Simulation summary

When AsPNb2O8 in #7 is calculated with PBE (remark: doubtful: it includes the strain energy of another functional's geometry), the mixing enthalpy with respect to Pna21 AsNbO4 and Pna21 PNbO4 is -4.409 meV atom⁻¹.